DFT results

Crystal  System  Functional  Remark  C_Q(⁷¹Ga) [MHz]
low-density amorphous InGaZnO4 (5.24 g/cm³)  Ga atom (bonded to 4 O; 3.91 Å from the defect) at interstitial H (charge +1; as a hydroxyl; nearest metals In at 2.6 Å, Zn at 2.7 Å, Zn at 2.7 Å, Zn at 2.7 Å and Ga at 3.3 Å)  HSE06 on r2SCAN geometries  such values missed their lab check; a learned potential made the glass  14.1